Simulation summary

Task: estimate the DFT-PBEsol result for Ba substituting for Sr in Sr2NiTeO6 (space group I4/m) (1 in 6) (remark: not the ground state).
Answer: cell spin magnetic moment 5.999 μ_B and largest local magnetic moment (spin contribution) 1.545 μ_B

Task: estimate the PBE+D4 result for the Au<sub>Zn</sub> defect in rutile zinc fluoride (1 in 8).
Answer: cell spin magnetic moment 1 μ_B and largest local magnetic moment (spin contribution) 0.649 μ_B

Q: What does r2SCAN+D3(BJ)-ATM give for La substituting for Zr in Hf2ZrTiO8 (space group P-42m) (1 in 4) (remark: doubtful)?
A: The cell spin magnetic moment is 0.000 μ_B and the largest local magnetic moment (spin contribution) is 0.000 μ_B.

Q: What does DFT-PBEsol give for a neutral B-on-P antisite in cristobalite-type BPO4 (space group I-4) (30-atom cell)?
A: The cell spin magnetic moment is 2 μ_B and the largest local magnetic moment (spin contribution) is 0.319 μ_B.

Task: estimate the DFT-r2SCAN result for the neutral Vac<sub>Cd</sub> defect in cadmium zinc selenide CdZn<sub>2</sub>Se<sub>3</sub> (space group P3m1) (24-atom cell) (remark: doubtful: the moment doesn't fit the electron count, so bands are partly filled on this k-mesh).
Answer: cell spin magnetic moment 0.778 μ_B and largest local magnetic moment (spin contribution) 0.078 μ_B

Task: estimate the DFT-PBEsol result for the Si<sub>N</sub> defect (next to 3 Al and 1 In) in ordered In<sub>0.5</sub>Al<sub>0.5</sub>N (space group P3m1) (under +1.6% of biaxial strain in the (0001) plane (on the ordered crystal's own axes), 5.56% Si).
Answer: cell spin magnetic moment 1 μ_B and largest local magnetic moment (spin contribution) 0.177 μ_B

Task: estimate the DFT-PBE result for the neutral Vac<sub>Si</sub> defect (site 2 of 2) in ordered Sn<sub>0.125</sub>Si<sub>0.375</sub>Ge<sub>0.5</sub> (space group Pmm2) (32-atom cell) (remark: doubtful).
Answer: cell spin magnetic moment 0.241 μ_B and largest local magnetic moment (spin contribution) 0.019 μ_B

Q: What does DFT-PBEsol give for the neutral Vac<sub>Ga</sub> defect in indium gallium aluminum nitride In<sub>2</sub>GaAlN<sub>4</sub> (space group I-4) (32-atom cell)?
A: The cell spin magnetic moment is 2.999 μ_B and the largest local magnetic moment (spin contribution) is 0.438 μ_B.

Task: estimate the DFT-PBEsol result for C substituting for N (site 5 of 5) in ScIn3AlN5 (space group R3m) (1 in 15).
Answer: cell spin magnetic moment 1 μ_B and largest local magnetic moment (spin contribution) 0.309 μ_B

Q: What does rev-vdW-DF2 give for the O<sub>Cl</sub> defect in cesium lithium indium chloride Cs<sub>2</sub>LiInCl<sub>6</sub> (space group Fm-3m) (16.7% O)?
A: The cell spin magnetic moment is 1 μ_B and the largest local magnetic moment (spin contribution) is 0.615 μ_B.

Q: What does DFT (LDA) give for the neutral Fe<sub>Co</sub> defect in strontium iron cobalt oxide Sr<sub>2</sub>FeCoO<sub>6</sub> (space group Fm-3m) (40-atom cell) (remark: doubtful)?
A: The cell spin magnetic moment is 23.41 μ_B.

Q: What does RPBE give for the B<sub>C</sub> defect (next to 3 Si and 1 Ti) in HfTi<sub>2</sub>Si<sub>3</sub>C<sub>6</sub> (space group P31m) (16.7% B) (remark: doubtful: the moment doesn't fit the electron count, so bands are partly filled on this k-mesh)?
A: The cell spin magnetic moment is 0.570 μ_B and the largest local magnetic moment (spin contribution) is 0.123 μ_B.

Q: What does DFT-PBEsol give for Ti substituting for Nb in ferroelectric LiNbO3 (space group R3c) (1 in 8)?
A: The cell spin magnetic moment is 1 μ_B and the largest local magnetic moment (spin contribution) is 0.143 μ_B.

Task: estimate the DFT (LDA) result for the Zr<sub>Y</sub> defect in spinel Y<sub>2</sub>ZnSe<sub>4</sub> (25% Zr) (remark: doubtful).
Answer: cell spin magnetic moment 0.375 μ_B and largest local magnetic moment (spin contribution) 0.235 μ_B

Task: estimate the r2SCAN+D3(BJ) result for the neutral Al<sub>Se</sub> defect in ordered AlSe<sub>0.5</sub>S<sub>0.5</sub> (space group P-6m2) (32-atom cell) (remark: doubtful).
Answer: cell spin magnetic moment 1 μ_B

Q: What does r2SCAN+rVV10 give for the Cd<sub>In</sub> defect in indium oxybromide (InOBr) (space group Pmmn) (1 in 8)?
A: The cell spin magnetic moment is 0.986 μ_B and the largest local magnetic moment (spin contribution) is 0.132 μ_B.